Crystal & Symmetry & Functional & Net magnetic moment [μB/atom] \\
\hline
RbAuO & I4/mmm & HSE06 & 0.00 \\
RbCo$_{2}$O$_{6}$ & Fd$\bar{3}$m & r2SCAN & 0.56 \\
CaLaNiN2 & Cmcm & r2SCAN & 0.10 \\
Ba3Hg2Cd6Zn4 & I4/mmm & PBEsol & 0.00 \\
CaPb$_{3}$Cl$_{8}$ & R$\bar{3}$m & HSE06+D3 & 0.00 \\
BaNi$_{3}$O$_{4}$ & C2/c & r2SCAN+U & 0.25 \\
LiInP$_{2}$Se$_{6}$ & P$\bar{3}$1c & HSEsol & 0.00 \\
Ti$_{6}$CuAgN$_{2}$ & Pmmn & r2SCAN & 0.00 \\